{"compound": "vanadia (V2O5)", "space_group": "Cc", "method": "r2SCAN", "bulk elastic modulus [GPa]": 33, "observed": "V2O5 (Pmmn): bulk modulus 50 GPa"}
{"compound": "AuAlO2(01-12) slab", "space_group": "R-3m", "method": "r2SCAN", "E_surf [J/m^2]": 1.01}
{"compound": "CoRuPd", "space_group": "R-3m", "method": "r2SCAN", "mass density [g cm⁻³]": 11.21, "signed distance to the hull of all other phases (positive above) [meV atom⁻¹]": 193, "E_coh [eV atom⁻¹]": 4.86, "electronic DOS g(EF) [per eV per atom]": 1.11}
{"compound": "YNi3P3(001) slab", "space_group": "I4/mmm", "method": "RPBE", "energy of hydrogen adsorption with the revised Perdew–Burke–Ernzerhof (RPBE) functional [eV]": -0.24}
{"compound": "Sc2Ti11Mo8Pt3B24", "space_group": "Pmmm", "method": "r2SCAN", "formation energy from the elements [eV atom⁻¹]": -0.93}
{"compound": "Ra2BaSrRu2O9", "space_group": "P63/mmc", "method": "HSE06", "theoretical smallest direct gap [eV]": 2.77}
{"compound": "Nb3PdPt6Au2", "space_group": "Cm", "method": "r2SCAN", "mass density [g cm⁻³]": 16.84, "signed distance to the hull of all other phases (positive above) [meV atom⁻¹]": 45, "E_coh [eV atom⁻¹]": 5.93, "electronic DOS g(EF) [per eV per atom]": 0.52}
{"compound": "TiW2C3", "space_group": "P63/mmc", "method": "r2SCAN", "mass density [g cm⁻³]": 12.26, "signed distance to the hull of all other phases (positive above) [meV atom⁻¹]": -9, "E_coh [eV atom⁻¹]": 7.72, "electronic DOS g(EF) [per eV per atom]": 0.13}
{"compound": "Fe2Ge", "space_group": "Pbcm", "method": "r2SCAN", "theoretical electronic band gap [eV]": 0.00}
{"compound": "Y3IrC", "space_group": "Cmcm", "system": "helium interstitial", "method": "r2SCAN", "change in total magnetization of the cell upon insertion of one He atom [μB]": -0.40}
{"compound": "BeCN2", "space_group": "P-1", "method": "HSE06", "theoretical electronic band gap [eV]": 3.70}
{"compound": "AlMoO4", "space_group": "C2/m", "method": "r2SCAN", "modulus of elasticity in shear [GPa]": 147, "elastic modulus [GPa]": 370}
{"compound": "Ca2CuGa2P3", "space_group": "P-6m2", "method": "r2SCAN", "ion-clamped dielectric constant (r²SCAN)": 10.82}
{"compound": "TaS2Br2", "space_group": "Fddd", "method": "r2SCAN", "modulus of elasticity in shear [GPa]": 17, "elastic modulus [GPa]": 42}
{"compound": "PtAlSi", "space_group": "Cmce", "method": "r2SCAN", "magnetization M [μB/atom]": 0.00}
{"compound": "BaTbMgFeO5", "space_group": "P4mm", "method": "HSE06", "mass density [g cm⁻³]": 6.56, "signed distance to the hull of all other phases (positive above) [meV atom⁻¹]": 43}
{"compound": "dolomite-type MgSn(BO3)2", "method": "HSE06", "magnetization M [μB/atom]": 0.00}
{"compound": "Re23OsAl24Si24", "space_group": "Amm2", "method": "r2SCAN", "formation energy from the elements [eV atom⁻¹]": -0.47}
{"compound": "Zr4NbMoC2N2", "space_group": "Pmma", "method": "r2SCAN", "modulus of elasticity in shear [GPa]": 149, "elastic modulus [GPa]": 368}
{"compound": "B2PoF6", "space_group": "P31", "method": "r2SCAN+rVV10", "theoretical electronic band gap [eV]": 1.76}
{"compound": "orthorhombic diantimony trioxide", "space_group": "Pccn", "method": "r2SCAN+rVV10", "magnetization M [μB/atom]": 0.00}
{"compound": "Bi2PtO4(101) slab", "space_group": "P4/ncc", "method": "r2SCAN", "E_surf [J/m^2]": 0.47}
{"compound": "Ta2Sb3Se2S2", "space_group": "P-1", "method": "r2SCAN+D4", "theoretical electronic band gap [eV]": 0.00}
{"compound": "silver tricyanomethanide (AgC4N3)", "space_group": "Pc", "system": "spin-unpolarized", "method": "r2SCAN+D4", "formation energy from the elements [eV atom⁻¹]": 0.50}
{"compound": "Pd4AsS7(010) slab", "space_group": "P21", "system": "slab: large", "method": "r2SCAN", "r²SCAN ΔE_ads(H) [eV]": -0.19, "r²SCAN ΔE_ads(S) [eV]": 0.48, "hydrogen adsorption energy minus sulfur adsorption energy with the r2SCAN meta-GGA functional [eV]": -0.67}
{"compound": "zinc metavanadate (ZnV2O6)", "space_group": "P-1", "method": "r2SCAN", "formation energy from the elements [eV atom⁻¹]": -2.33}
{"compound": "Pt3AgSn4", "space_group": "P-3m1", "method": "r2SCAN", "formation energy from the elements [eV atom⁻¹]": -0.42}
{"compound": "OsGa2", "space_group": "I4/mmm", "method": "r2SCAN", "bulk elastic modulus [GPa]": 205}
{"compound": "Pr2SeS2", "space_group": "I-42d", "method": "HSE06", "remark": "4f levels left out", "theoretical electronic band gap [eV]": 2.55}
{"compound": "TaMoFeCoSi2", "space_group": "Pmn21", "method": "r2SCAN+rVV10", "magnetization M [μB/atom]": 0.00}
{"compound": "BeZrN2", "space_group": "P3m1", "method": "HSE06", "theoretical electronic band gap [eV]": 2.96}
{"compound": "Cu6BC5N2", "space_group": "P3m1", "method": "HSE06", "theoretical electronic band gap [eV]": 0.00}